[DFT (PBE)] SiO2 (P6222), +0.8% biaxial strain in the (11-20) plane: strain-induced change in total energy = 1.087 meV per atom, average in-plane stress (σxx + σyy)/2 (tensile > 0) = 1.672 GPa
[DFT (PBEsol)] HgCdPBr (Pmm2, No. 25) (remark: doubtful): hole effective mass (harmonic mean over directions) = 0.456 mₑ